* SiC (silicon carbide) [P6$_{3}$mc], primary knock-on silicon atom, 4H phase, 192-atom simulation cell at 0 K, primary knock-on atom at one of the nonequivalent lattice sites with 4 carbon neighbours, launched roughly 3° from [000$\bar{1}$] and 68° from head-on with a bonded atom, its line of flight missing the carbon atom 3.1 Å ahead by 0.2 Å: r²SCAN molecular dynamics (remark: not checked against measurements) stored energy of the relaxed damage for a recoil energy of 42.8 eV 6.54 eV, stored energy of the relaxed damage for a recoil energy of 88.7 eV 23.08 eV
* Ge(100)-(2×1)-Cl with Cl–Ge–Ge–Cl dimers, after uptake of 12.5 O per nm², removal of one surface atom as GeO(g), cell area 1.28 nm²: HSE06//r²SCAN+rVV10 (remark: not checked against measurements; a rebuilt layer, which a real surface needn't reach; an upper bound) E$_{rem}$, lowest value among the sites found, any ligands sourced from the surface 3.45 eV